formula  theory  remark  O-Si bond length within the adsorbate [Å]  longest Si-I bond length within the adsorbate [Å]
SiI2OCH(CH2N(CH3)2)(CH3) adsorbed on Ni/Si-terminated NiSi(010) (axes b < a < c)  rev-vdW-DF2  the surface itself rearranges  1.67  2.62